{"compound": "Pd₂Si/CdS(0001̄) interface", "method": "r2SCAN", "interfacial energy σ [J/m2]": 1.02}
{"compound": "Sr₅Si₃/SiGe(001) interface", "method": "r2SCAN", "interfacial energy σ [J/m2]": -0.186}
{"compound": "V₃Si/InAs(001) interface", "method": "r2SCAN", "interfacial energy σ [J/m2]": 1.04}
{"compound": "Y on InAs(110)", "method": "r2SCAN", "interfacial energy σ [J/m2]": -3.99}